DFT results

1. amorphous InGaZnO4 of low density (5.53 g/cm³), Ga atom (bonded to 4 O; 3.02 Å from the defect) at interstitial H (charge +1; as a hydroxyl; nearest metals In at 2.5 Å, Zn at 2.6 Å, In at 2.6 Å, Zn at 2.7 Å and Ga at 2.9 Å): HSE06 on r2SCAN geometries (remark: such values missed their lab check; a learned potential made the glass; includes a lasting rearrangement of the glass) ⁷¹Ga NMR quadrupolar coupling parameter C_Q 20.2 MHz
2. detachment of the hexafluoroacetylacetonato ligand from Ru(hfac)(CO)$_{2}$ to form Ru(CO)$_{2}$ on Ru(0001) (reactant and both products adsorbed), hfac: hexafluoroacetylacetonate: optB88-vdW//rev-vdW-DF2 (remark: the same calculation in rev-vdW-DF2 missed its lab check; the saddle has no imaginary mode on a rigid slab; the barrier may be too low, as DFT didn't follow the whole path) activation barrier relative to the adsorbed reactant 0.68 eV
3. BuSH adsorbed on α-cristobalite SiO2(101) with 2.4 OSiMe3 and 2.4 OH per nm², adsorbed without dissociation, 0.61/nm²: ωB97M-V//r2SCAN+rVV10 (remark: not checked against measurements; distant slab atoms move, so it may depend on the cell's size; one of several forms of this termination) adsorption energy, negative when adsorption is favourable -0.64 eV
4. bare (111) face of copper, full inhibitor layer of phenylphosphonic acid (bound by PhPO3H2 → PC6H6O3* + ½ H2), supercell area 1.48 nm², surface density 4.7 molecules per nm²: r2SCAN+rVV10 (remark: this method missed its lab check on layers' densities and losses) reaction energy per molecule, averaged over the layer -1.82 eV, reaction energy for returning the most weakly bound molecule to the layer -1.71 eV
5. Si(001)(2×1)-H, band of the wag of SiH2 bonded to two Si (2 modes per cell) at the reacting site before the step H* + H* → H2(g) (with both atoms from the first of two neighbouring top atoms that aren't dimerised (SiH-H and SiH-H); each site atom also has an outer H), cell area 2.4 nm²: PBEsol (remark: not checked against measurements; rough, from few k-points) I$_{IR}$ per cell (in-plane, x + y) 1600 km/mol
6. first transition state in the aqueous cleavage of the Hf-N bond of Hf(OH)3-NHHf(OH)3 (a cluster model of the oxidised surface of a nitride of Hf) by HF, 3 further explicit waters, etchant at 1 mol/L, a path on which the metal first binds the new group; at this point: Hf-F forms: ωB97M-V/SMD//B3LYP-D4 Wiberg bond index of the Hf–N bond to the leaving group 0.56, IAO atomic charge at the Hf centre 1.80 e, leaving-nitrogen IAO charge -0.99 e, forming-bond Hf–F Wiberg index 0.09
7. hydroxylated m-HfO$_{2}$($\bar{1}$11) with terminal and bridging OH coverages of 2.3 and 2.3 nm⁻², C atom (bonded to O, and to Hf of the surface) of intact adsorbed CO, adsorbed at a surface density of 0.76 × 10¹⁴ per cm²: r2SCAN ΔSCF on r2SCAN+rVV10 geometries (remark: its lab check passed, but had no case like this; less sure, as electrons probably drifted into a level that the hole pulls down) C 1s core ionization energy (relative to the vacuum level of the surface with no adsorbate, calibrated using one experimental peak) 293.53 eV
8. titanium-doped o-Hf$_{0.5}$Zr$_{0.5}$O$_{2}$ (Pbcn), dopant content 6.25% of cation sites, epitaxial constraint: polar phase (001), biaxial strain -2%, orientation of lowest energy for this phase, 1 SQS, Hf$_{15}$Zr$_{15}$Ti$_{2}$O$_{64}$: PBEsol (remark: not checked against measurements) energy relative to the polar orthorhombic Pca2_1 film 29.4 meV per formula unit
9. CCCCC(ads) on CoAl(110) with Al/Co termination: rev-vdW-DF2 nearest surface Co distance from adsorbate C 1.91 angstrom, nearest surface Al distance from adsorbate C 2.08 angstrom, longest intra-adsorbate C-C bond length 1.38 angstrom
10. gas-phase dissociative electron attachment e⁻ + EtCpH → EtCp⁻ + H, parent molecule: 1-ethylcyclopentadiene: PBE0-D3(BJ)//ωB97X-D3(BJ) (remark: not checked against measurements) thermodynamic threshold energy at 0 K 1.66 eV
11. C (Fd$\bar{3}$m), Sc$_{\mathrm{C}}$: DD-RSH-CAM (remark: this method missed its lab check) q$_{min}$ (lowest stable charge state) -1 e
12. [Zn(C$_{5}$H$_{7}$O$_{2}$)(OH)(H$_{2}$O)$_{3}$] in water, octahedral, singlet, ligand bound by 2 carbonyl O; ligand, in any protonation state: acetylacetonate: ωB97M-V/SMD//B3LYP-D4 with no outer waters highest occupied orbital eigenvalue ε$_{H}$ -8.633 eV, LUMO eigenvalue (state may have diffuse character) 0.561 eV, continuum solvation energy -138.1 kJ/mol, electric dipole moment (μ) 8.27 D
13. θ-Al$_{2}$O$_{3}$ (C2/m), V$_{\mathrm{Al}}$, charge -1, spin 1, on the Al site with 4 O at a mean 1.77 Å, about C2h symmetry, nucleus: O with 4 Al at 1.80 to 2.05 Å, 2.62 Å from the atom with the most spin, mean of 4 alike: HSE06 principal component of A(¹⁷O) with the smallest absolute value -0.78 MHz, intermediate-magnitude principal value of the ¹⁷O hyperfine tensor -0.81 MHz, oxygen-17 hyperfine interaction tensor eigenvalue farthest from zero -9.30 MHz, core correction A$_{1c}$ to the ¹⁷O Fermi-contact hyperfine coupling 2.17 MHz
14. surface step CH$_{3}$C(CH)CH$_{2}$* + O* → CH$_{3}$C(CH)CH* + OH* on the (110) face of molybdenum: harmonic transition-state theory on optB88-vdW//rev-vdW-DF2 (remark: the same calculation in rev-vdW-DF2 missed its lab check on barriers) log10 of the forward reaction rate per site in s⁻¹ at unit coverages and 200 °C -0.2, log10 of the forward reaction rate per site in s⁻¹ at unit coverages and 300 °C 2.1, log10 of the forward reaction rate per site in s⁻¹ at unit coverages and 400 °C 3.7, lg(k$_{rev}$/s⁻¹) at 300 °C, site-normalised, unit coverages 7.5
15. SrTiO$_{3}$ perovskite, (001) film clamped to the lattice of BaSnO3, space group Ima2, pseudocubic axes a ≤ b: PBEsol on r2SCAN+rVV10 geometries (remark: this method missed its lab check) optical relative permittivity parallel to a 5.00, clamped-ion permittivity along the b axis 5.00, ε$_{∞}$ along c 5.52
16. dissociation of adsorbed CH$_{2}$CO into adsorbed CHCO and H on Ni(111): r2SCAN+rVV10//rev-vdW-DF2 (remark: not checked against measurements) reaction energy for separately adsorbed reactants and products -0.39 eV